Calculated properties

Calculations on a vacancy of Si next to interstitial H in zinc-blende SiGe (F-43m) (an ordered alloy, charge 0, spin 1/2, about Cs symmetry, nucleus: Si with 4 Ge at 2.40 Å, 6.05 Å from the atom with the most spin) with HSE (remark: the isotropic part lacks core polarization) yield a principal ²⁹Si hyperfine value (smallest in size) of -9.26 MHz, a principal ²⁹Si hyperfine value (middle in size) of -9.74 MHz and a principal ²⁹Si hyperfine value (largest in size) of -15.9 MHz.
Calculations on chlorine transfer from adsorbed bis(cyclopentadienyl)scandium chloride to adsorbed AlH₃ giving surface-bound ScCp2 and AlH₃Cl on Al₃Sc(111) terminated by aluminum and scandium with r2SCAN+rVV10//rev-vdW-DF2 (remark: this method puts whole depositions too far uphill) yield a reaction energy (each species adsorbed separately) of 0.46 eV.
With ωB97M-V//r2SCAN+rVV10, we obtain for the reaction Mg* + 2 Cl* + H2(g) → Mg vacancy + MgHCl(g) + HCl(g) at a top Mg atom (originally bonded to 5 Cl) on MgCl2(10-14) (1.56 nm² cell) (remark: r2SCAN+rVV10 missed its lab check on which materials etch) an overall reaction energy per atom removed of 5.16 eV.
Calculations on the Σ59 (7-13)[11-2] symmetric tilt grain boundary in rock-salt HfN with PBEsol + Landauer transport (remark: the same calculation in r2SCAN missed its lab check on pure metals' clean boundaries) yield a specific resistance of 1.63 fΩ m², a mean electron reflection probability of 64.7 % and a Landauer conductance per area of 0.3967 ×10¹⁵ S/m².
With r2SCAN+rVV10, we obtain for In(acac)3 adsorbed on bare bixbyite In2O3(111) (adsorbed without dissociation, 0.56/nm²) (remark: partly dissociated, with a bond stretched by over 18%) a deformation energy of the surface of 0.58 eV, a deformation energy of the adsorbate of 2.30 eV, an interaction energy of the deformed adsorbate and surface of -6.18 eV and a nonlocal dispersion term of the adsorption energy of -1.31 eV.
Calculations on gaseous CrO2Me2 (name: dimethyldioxochromium) with binary-encounter-Bethe (BEB) theory on Hartree-Fock orbitals with an ωB97M-V threshold (remark: not checked against measurements; its ionization threshold is unsure; Hartree-Fock's electronic state may differ from DFT's) yield a total electron-impact ionization cross section at 12 eV of 0.134 Å², a total electron-impact ionization cross section at 15 eV of 0.795 Å², a total electron-impact ionization cross section at 20 eV of 2.91 Å², a total electron-impact ionization cross section at 30 eV of 6.46 Å², a total electron-impact ionization cross section at 50 eV of 9.85 Å² and a total electron-impact ionization cross section at 70 eV of 10.9 Å².
With PBE0-D3(BJ)//ωB97X-D3(BJ), we obtain for the gas-phase DI channel e⁻ + ZrFCl → 2e⁻ + ZrCl⁺ + F (remark: not checked against measurements) a thermochemical threshold energy at 0 K of 13.28 eV.
Calculations on H2 adsorbed on a full inhibitor layer of acetylacetone (enol) (bound by Hacac + OH* → C5H7O2* + H2O; 2.8 per nm²) on wurtzite CoO(0001) with 5.7 bridging OH per nm² (a model of cobalt's native oxide) (1.40 nm² cell, gas at 10 Pa) with transition-state theory on HSE06-D3(BJ)//r2SCAN+rVV10 (remark: r2SCAN+rVV10 missed its lab check on layers' densities and losses) yield a log10 of the equilibrium fractional coverage by the intact molecule, ignoring reactions (250 °C) of -8.1.
Calculations on interstitial Li in amorphous SrTiO₃ (net charge +1, mean of the cells) with r²SCAN (remark: a learned potential made the glass) yield a Bader charge of Li (at the start of migration) of 0.89 e, a net spin moment (at the start of migration) of 0 μB, a distance from Li to its nearest atom (at the start of migration) of 1.85 Å and a strain energy of the glass (at the start of migration) of 1.02 eV.
Calculations on gaseous GaClI (name: chloroiodogallium) with ωB97X-D3(BJ) yield a harmonic wavenumber (mode 1 of 3 in ascending order) of 90 cm-1, a harmonic wavenumber (mode 2 of 3 in ascending order) of 243 cm-1 and a harmonic wavenumber (mode 3 of 3 in ascending order) of 410 cm-1.
Calculations on randomly distributed Si vacancies in cubic CoSi (No. 198) (3.1 per 100 lattice sites, i.e. 6% of the Si sublattice, ferromagnetic initialization) with LDA on PBEsol geometries yield a density of states at the Fermi level of 0.72 states/(eV atom).
Calculations on a pair of neutral Fe and I atoms in vacuum (head-on impact, CM-frame energies, lowest electronic state obtained) with scalar-relativistic LDA (remark: not checked against measurements) yield a distance of closest approach (at 1000 eV) of 0.619 Å and a distance of closest approach (at 3000 eV) of 0.4451 Å.
Calculations on an O atom (in C2H6AlO3; bonded to 2 O) of the adsorbed product of the step O-AlMe2* + O3 → O-AlMe(CH2-OOOH)* (earlier: AlMe3 monomer binds at O-H and loses Me as CH4) on hydroxyl-covered (0001) face of alpha-Al₂O₃ bearing 15.3 bridged OH groups per square nanometre (adsorbed at an areal density of 0.73/nm²) with r2SCAN on r2SCAN+rVV10 geometries (remark: the product may have lower forms) yield a Bader charge of O (ground state) of -0.07 e.
Calculations on the band of the bend of SiH bonded to three Si (2 modes per cell) at the reacting site before the step Si-H* + HfCl4 → Si-HfCl3* + HCl on Si(100)-(2×1)-H phase with all dimers doubly occupied as H–Si–Si–H (slab model with a cell area of 1.2 nm²) with r2SCAN+rVV10 (remark: not checked against measurements; this method's intensities are noisy on Si and Ge, and weak ones by twofold or more) yield an infrared intensity (per cell, field normal to the surface) of 0.9 km/mol.
With DD-r2SCAN, we obtain for Cu incorporated on the Ga sublattice in beta-Ga₂O₃ (No. 12) (Ga site, CN = 6 (O), d_avg = 2.00 Å, M = 3 μB (q = +1), 2 μB (q = 0)) (remark: the host also self-traps holes; such values missed their lab check) a vertical photoionization energy (hole release from charge +1) of 2.27 eV.
With scalar-relativistic r2SCAN, we obtain for a pair of neutral Ge and Ru atoms in vacuum (CM-frame energies, classical scattering off the repulsive wall of the lowest electronic state found) (remark: not checked against measurements) a momentum-transfer cross section (at 100 eV) of 4.30 Å², a momentum-transfer cross section (at 300 eV) of 2.74 Å², a momentum-transfer cross section (at 1000 eV) of 1.48 Å² and a momentum-transfer cross section (at 3000 eV) of 0.803 Å².